Calculated properties

- N₂H₄* → 2 NH₂* on acac-precovered Ir(211) (1.6 acac/nm²), 1.82 nm² cell, acac: acetylacetonate: harmonic transition-state theory on rev-vdW-DF2 (remark: this method missed its lab check on clean surfaces' barriers; the layer rearranges into a higher form than its reference, and a lower one may exist; the layer has a lower arrangement that the search missed; the search may have missed a lower arrangement of the layer) decadic logarithm of the forward rate coefficient in s⁻¹ at 200 °C 10.7, decadic logarithm of the forward rate coefficient in s⁻¹ at 300 °C 11.2, decadic logarithm of the forward rate coefficient in s⁻¹ at 400 °C 11.5